Computed values

Calculations on Li4Hf3TiRh4Pb4 (P-43m) with MACE-MPA-0+D3(BJ) (machine-learned potential) yield a bulk modulus of 151 GPa.
Calculations on a two-dimensional crystal of WMoSSe3 (P21/m) (1 layer) with rev-vdW-DF2 yield a formation energy of -0.64 eV/atom.